DFT results

a-InGaZnO$_4$ at a low density of 5.24 g/cm³, In atom (bonded to 5 O; 3.52 Å from the defect) at an O vacancy holding two H (charge +2; as one H on metal and a hydroxyl; the missing O was bonded to 2 Ga and 1 Zn; nearest metals Ga at 1.8 Å, Zn at 2.0 Å, Ga at 2.7 Å, Zn at 3.1 Å and Zn at 3.6 Å) by HSE06 on r2SCAN geometries (remark: such values missed their lab check, which had only other elements; a learned potential made the glass) → C_Q (e²qQ/h) of ¹¹⁵In 170 MHz